{"formula": "NaLiMnBr2Cl2", "sg": "Pm", "xc": "SCAN", "net moment [μB per atom]": 0.71}
{"formula": "BaMnAs2O8", "sg": "C2/m", "case": "(100) facet, film thickness 12.1 Å", "xc": "PBEsol", "remark": "not the ground state", "net moment [μB per atom]": 0.14}
{"formula": "Mn2PtCu", "sg": "F222", "xc": "r2SCAN", "remark": "not the ground state", "net moment [μB per atom]": 2.11}
{"formula": "Tb2O2Te", "sg": "I4/mmm", "case": "(101) facet, film thickness 3.7 Å", "xc": "PBEsol+SOC", "net moment [μB per atom]": 2.37}
{"formula": "Ca2MnO4", "sg": "Pbam", "case": "(010) facet, film thickness 13.9 Å", "xc": "r2SCAN", "net moment [μB per atom]": 0.43}
{"formula": "MnAu2Ga", "sg": "Fm-3m", "xc": "PBEsol+SOC", "net moment [μB per atom]": 0.98}
{"formula": "Y3NpH8", "sg": "Pm-3m", "xc": "HSE06", "remark": "not the ground state; doubtful: the cells may be in different spin or electronic states, so their differences needn't come from the stated change", "net moment [μB per atom]": 0.30}
{"formula": "CoPtNi2", "sg": "I4/mmm", "case": "(100) facet, film thickness 3.6 Å", "xc": "r2SCAN", "net moment [μB per atom]": 1.05}
{"formula": "GdAgSi", "sg": "P-62m", "case": "(10-10) facet, film thickness 18.1 Å", "xc": "HSEsol", "net moment [μB per atom]": 2.35}
{"formula": "β-U2N3", "case": "(0001) facet, film thickness 5.7 Å", "xc": "rVV10", "net moment [μB per atom]": 0.60}
{"formula": "CsVSe2", "sg": "C2/c", "case": "(001) facet, film thickness 8.0 Å", "xc": "r2SCAN+rVV10", "net moment [μB per atom]": 0.50}
{"formula": "SmAu2Si2", "sg": "I4/mmm", "case": "(100) facet, film thickness 6.4 Å", "xc": "PBEsol", "net moment [μB per atom]": 1.18}
{"formula": "PuOCl", "sg": "P4/nmm", "xc": "PBEsol+U", "net moment [μB per atom]": 1.67}
{"formula": "MgSc3Fe2", "sg": "P4/mmm", "case": "(110) surface, 11.0 Å film", "xc": "r2SCAN", "net moment [μB per atom]": 0.48}
{"formula": "SrMoF6", "sg": "C2", "xc": "vdW-DF-cx", "net moment [μB per atom]": 0.25}
{"formula": "Fe4NiAl3", "sg": "Cmmm", "xc": "LDA", "net moment [μB per atom]": 0.06}
{"formula": "CoPdNi2", "sg": "I-4m2", "case": "(100) facet, film thickness 5.4 Å", "xc": "rMS-RPBEl", "net moment [μB per atom]": 0.98}
{"formula": "KRb2MoSe4", "sg": "I-42m", "xc": "PBEsol", "net moment [μB per atom]": 0.11}
{"formula": "Sr2CaRuO6", "sg": "Fm-3m", "xc": "r2SCAN", "remark": "not the ground state", "net moment [μB per atom]": 0.20}
{"formula": "Co", "sg": "P6/mmm", "case": "(0001) facet, film thickness 4.0 Å", "xc": "LDA", "net moment [μB per atom]": 1.70}
{"formula": "Hf5Mn4Ga", "sg": "P4/mmm", "case": "(110) surface, 8.9 Å film", "xc": "HISS", "net moment [μB per atom]": 1.25}
{"formula": "HfZrMn3Ge4", "sg": "Fmm2", "xc": "LDA", "net moment [μB per atom]": 0.52}
{"formula": "SrCoAsO6", "sg": "P312", "xc": "PBEsol+U", "net moment [μB per atom]": 0.22}
{"formula": "EuIn4", "case": "(110) film, about 9 Å thick", "xc": "r2SCAN", "net moment [μB per atom]": 1.46}
{"formula": "Ru2Co2NiRh", "sg": "Pmm2", "xc": "PBEsol", "net moment [μB per atom]": 0.60}
{"formula": "TiMnS4", "sg": "P2/m", "case": "free-standing 2D crystal, 2-layer slab", "xc": "HSE12s", "net moment [μB per atom]": 0.50}
{"formula": "NiPd4Ag3", "sg": "Fmmm", "xc": "PBEsol", "net moment [μB per atom]": 0.12}
{"formula": "CuTaVO6", "sg": "P1", "xc": "r2SCAN", "remark": "not the ground state", "net moment [μB per atom]": 0.11}
{"formula": "MnPbTeO6", "sg": "P312", "case": "(11-20) facet, film thickness 5.1 Å", "xc": "r2SCAN", "remark": "not the ground state", "net moment [μB per atom]": 0.33}
{"formula": "CoPtCu5", "sg": "Cm", "xc": "BLYP", "net moment [μB per atom]": 0.21}
{"formula": "Pt2Ni", "sg": "I41/amd", "case": "(001) surface, 5.7 Å film", "xc": "PBEsol", "net moment [μB per atom]": 0.55}
{"formula": "CaGdLi2Pb2", "sg": "C2/m", "xc": "r2SCAN", "net moment [μB per atom]": 1.18}